hydroxylated bixbyite Y2O3(111), with 3.1 bridging OH per nm², surface Y atom (bonded to 5 O, and to S of the adsorbate; 1.5 Å below the adsorbate-free surface's top heavy atom; one of 3 alike) beside the adsorbed product of the step OH* + EtSH → SEt* + H2O, coverage 0.52 per nm² / PBEsol ΔSCF on r2SCAN+rVV10 geometries (remark: its lab check passed, but had no case like this; its calibration, in a metal, may not carry over; the product may have lower forms; less sure for a transition metal in a compound) / Y 3d5/2 binding energy (referenced to the vacuum level of the adsorbate-free surface, calibrated to one measured line): 160.06 eV